DFT results

* L12 CrPt3 (Pm-3m): WC density of states within about 0.2 eV of the Fermi energy 1.235 states/eV per atom, spin polarisation of the electronic states near the Fermi level 57.65 %, maximum site-projected spin moment 2.686 μB; vs lab value: ordered moment 2.22 μB (for Cr, 300 K, ordered alloy)
* orthorhombic TaCoNiCu (Pmmm), in the unit cell of TaRuNiCu: mBEEF density of states within about 0.2 eV of the Fermi energy 1.131 states/eV per atom, average Fermi velocity 1.989 10⁵ m/s, spin polarisation of the electronic states near the Fermi level 45.68 %, maximum site-projected spin moment 0.642 μB
* orthorhombic copper germanide, -1.5% (001) biaxial strain: PBEsol+D3(BJ) density of states within about 0.2 eV of the Fermi energy 0.273 states/eV per atom
* Al3B2P4Sb (R3m): DFT (LDA) density of states within about 0.2 eV of the Fermi energy 0.159 states/eV per atom
* cubic HfNiCuIn (F-43m), -1% (001) biaxial strain: DFT-PBEsol density of states within about 0.2 eV of the Fermi energy 0.421 states/eV per atom, average Fermi velocity 4.325 10⁵ m/s, strain energy per atom 1.137 meV/atom, average in-plane stress (tensile positive) -1.357 GPa
* TiCu2Si (P4/mmm): vdW-DF-cx density of states within about 0.2 eV of the Fermi energy 0.602 states/eV per atom, average Fermi velocity 3.673 10⁵ m/s
* hexagonal AgCu6Ge (P-6m2): r2SCAN+rVV10 density of states within about 0.2 eV of the Fermi energy 0.284 states/eV per atom
* hexagonal BaGaSi (P-6m2), in the unit cell of BaCuSi: SG4 density of states within about 0.2 eV of the Fermi energy 0.525 states/eV per atom, average Fermi velocity 4.376 10⁵ m/s, direction-averaged Drude plasma frequency 3.657 eV, in-plane Drude plasma frequency 4.159 eV, c-axis Drude plasma frequency 2.348 eV, directionally averaged resistivity–mean free path product 19.65 10⁻¹⁶ Ω m²
* tetragonal Bi2N (I41/amd): DFT (LDA) density of states within about 0.2 eV of the Fermi energy 0.351 states/eV per atom
* rhombohedral Ta2WAl3 (R-3m): hybrid DFT (HSE06) density of states within about 0.2 eV of the Fermi energy 0.474 states/eV per atom
* orthorhombic AgAlTe2 (silver aluminum telluride) (Pmn21), -0.8% (100) biaxial strain: DFT-PBEsol density of states within about 0.2 eV of the Fermi energy 0.034 states/eV per atom, strain energy per atom 0.829 meV/atom, average in-plane stress (tensile positive) -0.541 GPa
* orthorhombic CaPdZn (Imma): DFT-PBEsol density of states within about 0.2 eV of the Fermi energy 0.553 states/eV per atom, arithmetic mean of the Voigt and Reuss shear moduli 29.06 GPa, Young's modulus (Voigt–Reuss–Hill average) 77.91 GPa, direction-averaged Drude plasma frequency 4.978 eV, directionally averaged resistivity–mean free path product 11.67 10⁻¹⁶ Ω m², νH 0.341